## SiO2(101) (α-cristobalite, 4.9 single silanols/nm²), band of the O-H stretch of OH bonded to Si (2 modes per cell) at the reacting site after the step O-MoOCl3* + H → O-MoOCl2* + HCl (earlier: MoOCl4 binds at O-H and loses Cl as HCl), cell area 1.6 nm²
GGA-PBEsol results
remark: such values missed their lab check in r2SCAN+rVV10; the product may have lower forms
harmonic wavenumber (intensity-weighted mean): 3607 cm-1